compound	symmetry	theory	remark	result
Bi4Te3S3	R3m	HSE06+SOC	-	σ/τ at zero doping and T = 300 K 0.51 ×10¹⁸ per Ω m s
Sr4Bi2S	Cmce	r2SCAN+SOC	The undoped crystal's own electrons and holes change the coefficient by 10 μV/K or more up to 10¹⁸ per cm³ at 900 K, and the second set's often at heavier doping and lower temperature too. Those values hang on the gap, and on giving electrons and holes the same relaxation time. r2SCAN usually makes a gap too narrow. HSE06 gives these bands a gap of 0.62 eV	intrinsic c-axis conductivity normalised by the relaxation time τ at 300 K 2.7e-06 ×10¹⁸ per Ω m s
Al4CdP4Se	R3m	HSE06+SOC	-	intrinsic a-axis conductivity normalised by the relaxation time τ at 900 K 1.3e-05 ×10¹⁸ per Ω m s; intrinsic c-axis conductivity normalised by the relaxation time τ at 900 K 4.5e-06 ×10¹⁸ per Ω m s
GeAs4Te7	P-3m1	r2SCAN+SOC	The undoped crystal's own electrons and holes change the coefficient by 10 μV/K or more up to 10¹⁸ per cm³ at 300 K, up to 10¹⁹ at 600 K and up to 10²⁰ at 900 K, and the second set's often at heavier doping and lower temperature too. Those values, of which some even have their sign reversed, hang on the gap, and on giving electrons and holes the same relaxation time. r2SCAN usually makes a gap too narrow	intrinsic a-axis conductivity normalised by the relaxation time τ at 600 K 2.0 ×10¹⁸ per Ω m s; intrinsic a-axis conductivity normalised by the relaxation time τ at 900 K 6.1 ×10¹⁸ per Ω m s; intrinsic c-axis conductivity normalised by the relaxation time τ at 300 K 0.079 ×10¹⁸ per Ω m s; intrinsic c-axis conductivity normalised by the relaxation time τ at 600 K 1.0 ×10¹⁸ per Ω m s
Bi2SrBaO6	P21	r2SCAN+SOC	The undoped crystal's own electrons and holes change the coefficient by 10 μV/K or more up to 10¹⁸ per cm³ at 600 K and up to 10¹⁹ at 900 K, and the second set's often at heavier doping and lower temperature too. Those values, of which some even have their sign reversed, hang on the gap, and on giving electrons and holes the same relaxation time. r2SCAN usually makes a gap too narrow. HSE06 gives these bands a gap of 1.01 eV	relaxation-time-normalized conductivity at 300 K (undoped, third-highest principal value) 2.5e-05 ×10¹⁸ per Ω m s
α-germanium monoselenide	-	HSE06+SOC	-	σ/τ at zero doping and T = 600 K 2.8e-05 ×10¹⁸ per Ω m s
AgYSe2	P212121	HSE06+SOC	-	intrinsic a-axis conductivity normalised by the relaxation time τ at 900 K 2.3e-05 ×10¹⁸ per Ω m s; undoped conductivity σ along lattice vector b divided by scattering time τ at 900 K 1.7e-05 ×10¹⁸ per Ω m s; intrinsic c-axis conductivity normalised by the relaxation time τ at 900 K 9.9e-06 ×10¹⁸ per Ω m s
MgCaTe2	R-3m	HSE06+SOC	-	intrinsic a-axis conductivity normalised by the relaxation time τ at 900 K 1.3e-05 ×10¹⁸ per Ω m s; intrinsic c-axis conductivity normalised by the relaxation time τ at 900 K 1.7e-05 ×10¹⁸ per Ω m s
GaGeSe	R-3m	r2SCAN+SOC	The undoped crystal's own electrons and holes change the coefficient by 10 μV/K or more up to 10¹⁸ per cm³ at 900 K, and the second set's often at heavier doping and lower temperature too. Those values hang on the gap, and on giving electrons and holes the same relaxation time. r2SCAN usually makes a gap too narrow. HSE06 gives these bands a gap of 0.98 eV	intrinsic a-axis conductivity normalised by the relaxation time τ at 300 K 3.2e-06 ×10¹⁸ per Ω m s; intrinsic c-axis conductivity normalised by the relaxation time τ at 300 K 6.3e-06 ×10¹⁸ per Ω m s
SiAs4Te7	P-3m1	r2SCAN+SOC	The undoped crystal's own electrons and holes change the coefficient by 10 μV/K or more up to 10¹⁹ per cm³ at 300 K, up to 10²⁰ at 600 K and up to 10²⁰ at 900 K, and the second set's often at heavier doping and lower temperature too. Those values, of which some even have their sign reversed, hang on the gap, and on giving electrons and holes the same relaxation time. r2SCAN usually makes a gap too narrow. HSE06 gives these bands a gap of 0.17 eV	intrinsic a-axis conductivity normalised by the relaxation time τ at 600 K 6.8 ×10¹⁸ per Ω m s; intrinsic a-axis conductivity normalised by the relaxation time τ at 900 K 15 ×10¹⁸ per Ω m s; intrinsic c-axis conductivity normalised by the relaxation time τ at 300 K 0.81 ×10¹⁸ per Ω m s; intrinsic c-axis conductivity normalised by the relaxation time τ at 600 K 3.6 ×10¹⁸ per Ω m s
In2Zn4O7	P63/mmc	r2SCAN+SOC	The undoped crystal's own electrons and holes change the coefficient by 10 μV/K or more up to 10¹⁸ per cm³ at 900 K, and the second set's often at heavier doping and lower temperature too. Those values hang on the gap, and on giving electrons and holes the same relaxation time. r2SCAN usually makes a gap too narrow	σ/τ at zero doping and T = 600 K 0.00018 ×10¹⁸ per Ω m s; σ/τ at zero doping and T = 900 K 0.012 ×10¹⁸ per Ω m s
VCuK2S4	Fddd	r2SCAN+SOC	The undoped crystal's own electrons and holes change the coefficient by 10 μV/K or more up to 10¹⁸ per cm³ at 900 K, and the second set's often at heavier doping and lower temperature too. Those values hang on the gap, and on giving electrons and holes the same relaxation time. r2SCAN usually makes a gap too narrow. HSE06 gives these bands a gap of 2.29 eV	σ/τ at zero doping and T = 600 K 1.3e-05 ×10¹⁸ per Ω m s